Computed values

HSE06 + one-dimensional multiphonon theory run on ZnTe, Sn-on-Zn substitution, total magnetic moment 0 μB for q = +2 and 1 μB for q = +1 (remark: other routes probably dominate; depends on where the coupling is taken; such values missed their lab check badly, and real capture can be far faster) finished: σ_p(T = 300 K) for direct multiphonon capture of a hole at a defect of charge +1 = 2.5e-21 cm², σ_p(T = 150 K) for direct multiphonon capture of a hole at a defect of charge +1 = 2.5e-23 cm², σ_p(T = 450 K) for direct multiphonon capture of a hole at a defect of charge +1 = 2e-20 cm², nonradiative hole capture coefficient at room temperature, direct multiphonon emission, for a centre initially in charge state +1 = 3.4e-14 cm³/s, apparent activation energy E_σ for hole capture at charge +1, from the cross-section near 300 K = 0.15 eV
HISS + one-dimensional multiphonon theory with HSE06 coupling run on ordered Hf₀.₅Zr₀.₅O₂ (space group Pc), Y–vacancy complex (Y_Zr–V_O), at an O site coordinated by 1 Hf and 2 Zr (mean distance 2.11 Å), magnetic moment 0 μB in charge state +1 and 1 μB in charge state 0 (remark: other routes probably dominate; such values missed their lab check badly, and real capture can be far faster) finished: direct NMP electron capture cross section, 300 K, charge state +1 = 2.6e-15 cm²
HISS + one-dimensional multiphonon theory with HSE06 coupling run on 3C-SiC, Rh-on-Si substitution, total magnetic moment 0 μB for q = +1 and 1 μB for q = 0 (remark: the carrier changes its orbital on the way; from an extrapolated curve; such values missed their lab check badly, and real capture can be far faster) finished: direct NMP electron capture cross section, 300 K, charge state +1 = 9.4e-15 cm²
r2SCAN + one-dimensional multiphonon theory with HSE06 coupling run on tetragonal SrTiO₃ (space group I4/mcm), Re-on-Ti substitution, total magnetic moment 0 μB for q = +3 and 1 μB for q = +2 (remark: the carrier changes its orbital on the way; depends on the cell's size; may include a distortion of the host itself; from an extrapolated curve; other routes probably dominate; such values missed their lab check badly, and real capture can be far faster) finished: direct NMP electron capture cross section, 300 K, charge state +3 = 1.3e-14 cm²